Simulation summary

PET-MAD-S 1.6 (machine-learned potential) predicts that AlB2-type ZrB$_2$ [No. 191] (shear strain of +3% between the [0001] and [1$\bar{1}$00] directions) has a lowest zone-centre optic mode frequency (negative when imaginary) of 404.9 1/cm.